DFT results

## tetragonal ZrHfGe<sub>2</sub>O<sub>8</sub> (I-4)
revPBE results
mixing energy relative to HfGeO<sub>4</sub> and ZrGeO<sub>4</sub> in the I41/a structure: -0.054 meV/atom